Simulation summary

At the r2SCAN, from the optical spectrum level, Ir2NiRh in P4/nmm (wavelength: 633, thickness: 10) shows a free-carrier plasma energy of 5.99 eV.